La4Mg3Ga [R-3m], +3% uniaxial strain along [1-100] by HSE -> wavenumber of the lowest-lying optical phonon at the Brillouin zone centre (negative if imaginary) 62.46 cm^-1
NaTl4Br3I2 [C2/m] by GGA-PBEsol -> wavenumber of the lowest-lying optical phonon at the Brillouin zone centre (negative if imaginary) 19.66 cm^-1, average high-frequency dielectric constant 5.152, mean long-wavelength refractive index 2.270